Calculated properties

3C-carborundum, boron–boron defect pair (BSi–BSi), 3C polytype, charge state 0, point group Cs
functional: HSE06 at r²SCAN's lattice
smallest bond length r(B–C) at the defect centre: 1.591 Å
mean bond length d_B–C over 3 bonds of the defect B whose shortest bond to C is the longer of the two: 1.636 Å